First-principles data

low-density amorphous InGaZnO4 (5.53 g/cm³), In atom (neighbours O at 2.12, 2.14, 2.16, 2.17 and 2.32 Å; nearest metal Zn at 3.07 Å; 5.14 Å from the defect) at an O vacancy with one H 2.6 Å away (charge 0; as H on metal; the missing O was bonded to 4 In; the metals nearest to the vacant site are In at 2.1 Å, In at 2.2 Å, In at 2.6 Å, In at 2.7 Å and Ga at 3.6 Å) by HSE06 on r2SCAN geometries (remark: not checked against measurements; a learned potential made the glass; this method's Ga and In couplings were 30 to 70% too small in two measured radicals; the isotropic part lacks core polarization; this form is never the stable one in HSE06) -> a_iso(¹¹⁵In) 17.4 MHz, weakest principal hyperfine coupling to the indium-115 nucleus 16.7 MHz, principal value of A(¹¹⁵In) with the second-largest magnitude 17.1 MHz, principal value of A(¹¹⁵In) with the largest magnitude 18.3 MHz
amorphous indium-gallium oxide (1:2 In:Ga), In atom (neighbours O at 2.09, 2.10, 2.15, 2.16, 2.26 and 2.39 Å; nearest metal In at 3.06 Å; 4.87 Å from the defect) at an O vacancy with one H 2.4 Å away (charge 0; as H on metal; the missing O was bonded to 2 In and 1 Ga; the metals nearest to the vacant site are Ga at 1.7 Å, In at 2.0 Å, In at 2.6 Å, In at 3.1 Å and Ga at 3.5 Å) by HSE06 on r2SCAN geometries (remark: not checked against measurements; a learned potential made the glass; this method's Ga and In couplings were 30 to 70% too small in two measured radicals; the isotropic part lacks core polarization; this form is never the stable one in HSE06) -> a_iso(¹¹⁵In) 123 MHz, weakest principal hyperfine coupling to the indium-115 nucleus 121 MHz, principal value of A(¹¹⁵In) with the second-largest magnitude 121 MHz, principal value of A(¹¹⁵In) with the largest magnitude 129 MHz
amorphous indium-gallium oxide (1:1 In:Ga), In atom (neighbours O at 2.07, 2.13, 2.21, 2.23, 2.27 and 2.30 Å; nearest metal Ga at 3.02 Å; 4.58 Å from the defect) at an O vacancy with one H 3.1 Å away (charge 0; as H on metal; the missing O was bonded to 1 In and 2 Ga; the metals nearest to the vacant site are Ga at 1.9 Å, Ga at 2.2 Å, In at 2.2 Å, Ga at 2.6 Å and Ga at 3.5 Å) by DFT-r2SCAN (remark: not checked against measurements; a learned potential made the glass; it may ionize in a larger cell; this method's Ga and In couplings were 30 to 70% too small in two measured radicals; the isotropic part lacks core polarization; this form is never the stable one in HSE06) -> a_iso(¹¹⁵In) 135 MHz, weakest principal hyperfine coupling to the indium-115 nucleus 133 MHz, principal value of A(¹¹⁵In) with the second-largest magnitude 133 MHz, principal value of A(¹¹⁵In) with the largest magnitude 138 MHz
amorphous oxide with a metal composition of In:Ga:Zn = 2:1:1, In atom (neighbours O at 2.08, 2.15, 2.18, 2.18, 2.22 and 2.30 Å; nearest metal Zn at 2.93 Å; 4.99 Å from the defect) at an O vacancy holding one H (charge 0; as H on metal; the missing O was bonded to 2 In and 1 Ga; nearest metals In at 1.7 Å, Ga at 2.0 Å, In at 2.2 Å, Zn at 3.8 Å and In at 3.9 Å) by HSE06 on r2SCAN geometries (remark: not checked against measurements; a learned potential made the glass; it may ionize in a larger cell; this method's Ga and In couplings were 30 to 70% too small in two measured radicals; the isotropic part lacks core polarization; this form is never the stable one in HSE06) -> a_iso(¹¹⁵In) 20.0 MHz, weakest principal hyperfine coupling to the indium-115 nucleus 18.8 MHz, principal value of A(¹¹⁵In) with the second-largest magnitude 19.0 MHz, principal value of A(¹¹⁵In) with the largest magnitude 22.2 MHz
amorphous indium-zinc oxide (1:2 In:Zn), In atom (neighbours O at 2.06, 2.10, 2.12, 2.18 and 2.23 Å; nearest metal Zn at 3.11 Å; 2.41 Å from the defect) at an O vacancy holding one H (charge 0; as H on metal; the missing O was bonded to 1 In and 3 Zn; nearest metals Zn at 2.0 Å, Zn at 2.3 Å, Zn at 2.3 Å, In at 2.4 Å and Zn at 2.7 Å) by HSE06 on r2SCAN geometries (remark: not checked against measurements; a learned potential made the glass; it may ionize in a larger cell; this method's Ga and In couplings were 30 to 70% too small in two measured radicals; the isotropic part lacks core polarization; this form is never the stable one in HSE06) -> a_iso(¹¹⁵In) 42.9 MHz, weakest principal hyperfine coupling to the indium-115 nucleus 37.6 MHz, principal value of A(¹¹⁵In) with the second-largest magnitude 39.0 MHz, principal value of A(¹¹⁵In) with the largest magnitude 52.1 MHz
amorphous In-Ga-Zn oxide (In:Ga:Zn = 1:3:6), In atom (neighbours O at 2.06, 2.09, 2.14, 2.16 and 2.33 Å; nearest metal In at 3.23 Å; 7.03 Å from the defect) at an O vacancy holding one H (charge 0; as H on metal; the missing O was bonded to 2 Ga and 1 Zn; nearest metals Ga at 1.7 Å, Zn at 2.0 Å, Ga at 2.3 Å, Zn at 3.2 Å and Ga at 3.3 Å) by LAK on r2SCAN geometries (remark: not checked against measurements; a learned potential made the glass; the isotropic part lacks core polarization; this form is never the stable one in HSE06) -> a_iso(¹¹⁵In) 65.4 MHz, weakest principal hyperfine coupling to the indium-115 nucleus 62.9 MHz, principal value of A(¹¹⁵In) with the second-largest magnitude 63.0 MHz, principal value of A(¹¹⁵In) with the largest magnitude 70.1 MHz
amorphous indium-gallium oxide (3:1 In:Ga), In atom (neighbours O at 2.15, 2.18, 2.20, 2.21, 2.38 and 2.40 Å; nearest metal Ga at 3.11 Å; 4.97 Å from the defect) at an O vacancy with one H 2.6 Å away (charge 0; as H on metal; the missing O was bonded to 2 In and 1 Ga; the metals nearest to the vacant site are Ga at 1.9 Å, In at 2.3 Å, In at 2.3 Å, Ga at 3.0 Å and In at 3.4 Å) by LAK on r2SCAN geometries (remark: not checked against measurements; a learned potential made the glass; the isotropic part lacks core polarization; this form is never the stable one in HSE06) -> a_iso(¹¹⁵In) 33.1 MHz, weakest principal hyperfine coupling to the indium-115 nucleus 31.9 MHz, principal value of A(¹¹⁵In) with the second-largest magnitude 32.5 MHz, principal value of A(¹¹⁵In) with the largest magnitude 34.9 MHz
amorphous oxide with a metal composition of In:Ga:Zn = 1:1:4, In atom (neighbours O at 2.10, 2.11, 2.12, 2.18 and 2.19 Å; nearest metal Zn at 3.03 Å; 5.19 Å from the defect) at an O vacancy with one H 2.5 Å away (charge 0; as H on metal; the missing O was bonded to 1 In, 1 Ga and 2 Zn; the metals nearest to the vacant site are Ga at 1.8 Å, Zn at 2.1 Å, In at 2.4 Å, Zn at 2.5 Å and Ga at 3.3 Å) by HSE06 on r2SCAN geometries (remark: not checked against measurements; a learned potential made the glass; this method's Ga and In couplings were 30 to 70% too small in two measured radicals; the isotropic part lacks core polarization; this form is never the stable one in HSE06) -> a_iso(¹¹⁵In) 37.0 MHz, weakest principal hyperfine coupling to the indium-115 nucleus 35.7 MHz, principal value of A(¹¹⁵In) with the second-largest magnitude 35.9 MHz, principal value of A(¹¹⁵In) with the largest magnitude 39.3 MHz
amorphous indium-zinc oxide (1:1 In:Zn), metal with the most spin at an O vacancy holding one H (charge 0; with one electron trapped on metals) by DFT-r2SCAN (remark: not checked against measurements; a learned potential made the glass; this method's Ga and In couplings were 30 to 70% too small in two measured radicals; the isotropic part lacks core polarization; such forms are almost never the stable ones; most sites may ionize in a larger cell; some sites have a separate and much higher structure than the next lower charge's) -> isotropic ¹¹⁵In hyperfine coupling, mean over 5 sites where that is In 3348 MHz, ¹¹⁵In isotropic hyperfine constant A_iso (lowest of the 5 sites at which that atom is In) 1910 MHz, ¹¹⁵In contact hyperfine constant (max over sites where that atom is In, N = 5) 7072 MHz, spread (1σ) of the ¹¹⁵In Fermi contact coupling constant over 5 sites where that is In 2120 MHz
amorphous oxide with a metal composition of In:Ga:Zn = 2:3:1, In atom (neighbours O at 2.09, 2.11, 2.13, 2.21 and 2.32 Å; nearest metal In at 2.99 Å; 1.93 Å from the defect) at an O vacancy with one H 3.3 Å away (charge 0; as H on metal; the missing O was bonded to 2 In, 1 Ga and 1 Zn; the metals nearest to the vacant site are In at 1.9 Å, In at 2.0 Å, In at 2.6 Å, In at 2.8 Å and Ga at 3.4 Å) by LAK on r2SCAN geometries (remark: not checked against measurements; a learned potential made the glass; the isotropic part lacks core polarization; this form is never the stable one in HSE06) -> a_iso(¹¹⁵In) 768 MHz, weakest principal hyperfine coupling to the indium-115 nucleus 718 MHz, principal value of A(¹¹⁵In) with the second-largest magnitude 719 MHz, principal value of A(¹¹⁵In) with the largest magnitude 866 MHz
amorphous In-Ga-Zn oxide (In:Ga:Zn = 3:2:1), In atom (neighbours O at 2.07, 2.08, 2.15 and 2.26 Å; nearest metal Ga at 2.93 Å; 2.93 Å from the defect) at an O vacancy holding one H (charge 0; as H on metal; the missing O was bonded to 4 In; nearest metals In at 2.1 Å, In at 2.1 Å, In at 2.1 Å, In at 2.6 Å and In at 2.9 Å) by LAK on r2SCAN geometries (remark: not checked against measurements; a learned potential made the glass; it may ionize in a larger cell; the isotropic part lacks core polarization; this form is never the stable one in HSE06) -> a_iso(¹¹⁵In) 1942 MHz, weakest principal hyperfine coupling to the indium-115 nucleus 1856 MHz, principal value of A(¹¹⁵In) with the second-largest magnitude 1860 MHz, principal value of A(¹¹⁵In) with the largest magnitude 2110 MHz